An In atom (bonded to 6 O at 2.12 to 2.36 Å) in amorphous 1:3:6 indium-gallium-zinc oxide (melt-quench model no. 3, without defects) was studied in LAK on r2SCAN geometries (remark: such values missed their lab check, which had only other elements; a learned potential made the glass), where its ¹¹⁵In quadrupole coupling C_Q (eQV_zz/h) equals -175 MHz.

Within LAK on r2SCAN geometries, an In atom (bonded to 5 O at 2.03 to 2.38 Å) in amorphous InGaZnO4 of low density (4.75 g/cm³) (defect-free, quenched sample 4) (remark: such values missed their lab check, which had only other elements; a learned potential made the glass) is found to have a ¹¹⁵In quadrupole coupling C_Q (eQV_zz/h) of 230 MHz.

a 4-layer stack of InSe in AbbA CaaC AbbA BccB stacking (sites labeled bottom to top, uppercase for anions and lowercase for cations) was studied in LDA (remark: not checked against measurements; the LDA lacks long-range dispersion), where its interlayer binding energy per interface equals 10.20 meV/Å^2.

Within r2SCAN ΔSCF on r2SCAN+rVV10 geometries, a C atom (in a molecule with no bond to the surface; bonded to 2 H, C and P) of intact adsorbed BuPO3H2 on α-cristobalite SiO2(101) surface with 4.9 single silanol groups per nm² (adsorbed at an areal density of 0.61/nm²) (remark: not checked against measurements) is found to have a core-level C 1s binding-energy shift (relative to C bonded to 2 H, C and P in gaseous BuPO3H2) of -0.10 eV, an initial-state part of the C 1s shift (relative to C bonded to 2 H, C and P in gaseous BuPO3H2) of 0.44 eV and a final-state (screening) part of the C 1s shift (relative to C bonded to 2 H, C and P in gaseous BuPO3H2) of -0.54 eV.

Within r2SCAN + T-matrix and Boltzmann transport, Zn on C's site in C (Fd-3m) (charge -2, no free-carrier scattering, 1e20 defects/cm³) (remark: this method missed its lab check on dopants that give free carriers) is found to have a mode-averaged phonon-defect scattering rate at 4 THz with only the interatomic force constants (IFCs) perturbed of 0.14 ns⁻¹, a mode-averaged phonon-defect scattering rate at 6 THz with only the interatomic force constants (IFCs) perturbed of 0.75 ns⁻¹, a mode-averaged phonon-defect scattering rate at 8 THz with only the interatomic force constants (IFCs) perturbed of 2.6 ns⁻¹, a mode-averaged phonon-defect scattering rate at 12 THz with only the interatomic force constants (IFCs) perturbed of 25 ns⁻¹, a mode-averaged phonon-defect scattering rate at 16 THz with only the interatomic force constants (IFCs) perturbed of 180 ns⁻¹ and a mode-averaged phonon-defect scattering rate at 24 THz with only the interatomic force constants (IFCs) perturbed of 95 ns⁻¹.

The reaction O-H* + Hf(NMe2)4 → O-Hf(NMe2)3* + HNMe2 (Hf(NMe2)4 = tetrakis(dimethylamido)hafnium) at a full inhibitor layer of chlorotrimethylsilane (bound by SiMe3Cl + H* → SiC3H9* + HCl; 2.5 per nm²) on a-HfO2 with an OH site density of 6.7 sites/nm² (1.19 nm² of surface per supercell) was studied in optB88-vdW//r2SCAN+rVV10 (remark: not checked against measurements; a surface atom is drawn up, over an unknown barrier; from a constrained structure, not a true saddle; one patch of a glass that a learned potential made; the true top may be higher), where its ΔE‡ relative to the separated reactants equals 0.27 eV, its activation barrier relative to the adsorbed state equals 1.46 eV and its change in transition-state energy on inhibition, inhibited minus uninhibited, most favourable site on each surface equals 2.29 eV.

niobium sulfide (Nb3S4) (P63/m) (after r2SCAN structural relaxation) was studied in r2SCAN + SOC + Boltzmann transport with a constant mean free path (remark: not checked against measurements), where its transverse Lorentz-force magnetoresistance Δρ/ρ (mean over three axes, B × MFP = 100 T nm) equals 1.8 %, its transverse Lorentz-force magnetoresistance Δρ/ρ (mean over three axes, B × MFP = 1000 T nm) equals 68 %, its longitudinal orbital magnetoresistance Δρ/ρ at Bℓ = 100 T nm, averaged over three axes equals 0.96 % and its longitudinal orbital magnetoresistance Δρ/ρ at Bℓ = 1000 T nm, averaged over three axes equals 27 %.

Within RPBE ΔSCF on r2SCAN+rVV10 geometries, a C atom (bonded to 2 H, O and C; one of 4 alike) of gaseous tetraethoxysilane (Si(OEt)4) (molecule in isolation) is found to have a C 1s CEBE (vs. vacuum, calibrated to one measured line) of 291.88 eV and a C 1s CLS relative to C coordinated to 4 H in an isolated CH4 molecule of 1.04 eV.

Mn_{La} in A-La2O3 (μ_tot(q = +1) = 3 μB, μ_tot(q = 0) = 4 μB, q = +1 in a metastable atomic configuration) was studied in DD-r2SCAN (remark: one charge is never the lowest (negative U); may be a broken-symmetry spin state; such values missed their lab check), where its Franck–Condon shift d_FC in charge state +1, from the geometry of charge state 0 equals 1.03 eV, its Huang–Rhys factor for lattice relaxation after the charge-state change 0 → +1, evaluated in charge state +1 equals 38, its 1D effective phonon energy ħΩ, charge +1, +1/0 CCD equals 22 meV, its Franck–Condon shift d_FC in charge state 0, from the geometry of charge state +1 equals 1.17 eV, its Huang–Rhys factor for lattice relaxation after the charge-state change +1 → 0, evaluated in charge state 0 equals 40 and its 1D effective phonon energy ħΩ, charge 0, +1/0 CCD equals 24 meV.

Within vdW-DF2, SiHMe3 adsorbed on Ir(111), with a quarter layer of O in fcc hollows (2×2) (non-dissociative adsorption, θ = 0.98 nm⁻²) (remark: at best metastable, as a reacted form is lower in r2SCAN+rVV10) is found to have a shortest bond from adsorbate H to surface Ir of 1.79 Å.

Within transition-state theory on optB88-vdW//r2SCAN+rVV10, the reaction HfCpCl3 → C5H4Cl3Hf* + H* (by C-H scission; HfCpCl3 = trichloro(cyclopentadienyl)hafnium) at a full inhibitor layer of acetylacetone (enol) (bound by Hacac → C5H7O2* + ½ H2; 2.7 per nm²) on bare (110) face of tungsten (cell footprint 1.48 nm², gas pressure set to 10 Pa) (remark: not checked against measurements; with estimated vibrations) is found to have a log10 of the rate constant from the adsorbed state in s⁻¹ at 250 °C of -17.9.

Within ωB97X-D3(BJ), gaseous PtMe3(OH)⁺ (doublet, rearranged, cation of: hydroxotrimethylplatinum) is found to have a Hirshfeld charge on Pt of 0.60 e and a Hirshfeld spin population on the Pt atom of 0.57.

Within r2SCAN+rVV10 with PBEsol's Born charges and ε∞, rutile-phase TiO2 with 1 substitutional Zr on the Ti sublattice per 8-formula-unit supercell ((110) film clamped to the lattice of IrO2, space group P1, the ideal rutile cell's axes a ≤ b, single domain at 0 K and fixed strain) (remark: this method missed its lab check; for one orientation of the dopants; the cell is polar, so this may be a frozen ferroelectric's response; undoped rutile TiO2 comes out much too soft) is found to have a static relative permittivity ε_r (lowest principal value) of 191, an intermediate principal static dielectric constant of 216 and a max. principal static k-value of 416.

The reaction Ru(dmbd)(CO)3 → C9H9O3Ru* + H* (by C-H scission; Ru(dmbd)(CO)3 = tricarbonyl(2,3-dimethylbutadiene)ruthenium) at a full inhibitor layer of 3-hexyne (bound by hexyne → C6H9* + ½ H2; 3.2 per nm²) on bare Ru(0001) (1.57 nm² cell) was studied in rev-vdW-DF2//r2SCAN+rVV10 (remark: not checked against measurements; the inhibitors move aside, over an unknown barrier), where its ΔE‡ relative to the separated reactants equals 1.82 eV, its activation barrier relative to the adsorbed state equals 2.19 eV and its change in transition-state energy on inhibition, inhibited minus uninhibited, most favourable site on each surface equals 5.00 eV.

Within CCSD(T) with measured sublimation enthalpies and rev-vdW-DF2's formation energy of the solid, the gas-to-solid reaction forming one TaSi2(s) from TaF5(g) and 13/4 SiH3N(CH3)2(g), with 5/4 SiF4(g), 13/4 CH3NCH2(g) and 13/2 H2(g) as by-products is found to have a change in enthalpy on reaction, ΔH, at 298 K of 0.74 eV.

Within r2SCAN+rVV10, clean alpha-phase Al2O3(0001) substrate after Si2Cl6 adsorption (non-dissociative adsorption, θ = 0.73 nm⁻²) (remark: at best metastable, as a reacted form is lower in r2SCAN+rVV10) is found to have a distortion energy of the surface on adsorption of 0.15 eV, a distortion energy of the adsorbate, E_dist,ads of 0.17 eV, an E_int between the deformed adsorbate and surface of -1.33 eV and a nonlocal dispersion contribution to the adsorption energy of -0.53 eV.